First-principles data

[MACE-MPA-0 (machine-learned potential)] orthorhombic TiNbSi4 (Amm2, No. 38), (010) facet, 3.5-Å-thick slab: E_surf = 2.0 J/m2
[PBE] hexagonal ordered Zr0.5Ti0.5N (P-6m2, No. 187), (11-20) facet, 7.7-Å-thick slab: mean distance to the closest neighbouring atom = 2.081 angstrom, height difference between the highest and lowest nuclei in the film = 6.237 angstrom, shortest interatomic contact = 1.974 angstrom
[MACE-MPA-0+D3(BJ) (machine-learned potential)] monoclinic indium(II) selenide, nanosheet, 2 ML: cleaving energy = 0.5 J/m2
[PBEsol] NaAgO (F-43m), (110) surface, 3.9 Å film: calculated smallest valence-to-conduction band gap at the same k-point = 1.727 eV